r²SCAN+rVV10 predicts that the reaction 1/2 Br2(g) → Br(surface) on InP(110) surface carrying 8.2 adsorbed bromine atoms per nm², with no adsorbates beforehand (A = 1.47 nm² per surface cell) (remark: this method missed its lab check on metals; a rebuilt layer, which a real surface needn't reach) has a mean differential reaction energy over the range from zero to this coverage of -1.58 eV and an incremental reaction energy, averaged from 5.4 per nm² up to this coverage of -1.22 eV.